At the HSE06 ΔSCF on r2SCAN+rVV10 geometries level, a surface Zn atom (bonded to 4 O, and to Ti of the adsorbate; 1.4 Å below the adsorbate-free surface's top heavy atom) beside the adsorbed product of the step Ti(OiPr)4 → Ti(OiPr)3* + OiPr* on clean wurtzite ZnO(10-10) (surface coverage 0.75 nm⁻²) (remark: its lab check passed, but had no case like this; its calibration, in a metal, may not carry over; the product may have lower forms) shows a core-level Zn 2p3/2 binding energy (from the vacuum level of the adsorbate-free surface, calibrated to one measured line) of 1026.89 eV.